Simulation summary

| Formula | Symmetry | System | Method | Energy relative to the Cm order with 57% unlike pairs [meV/atom] |
|---|---|---|---|---|
| YGaAlN3 | Cm, no. 8 | Cm chemical order, 29% hetero-pairs | PBE | -0.629 |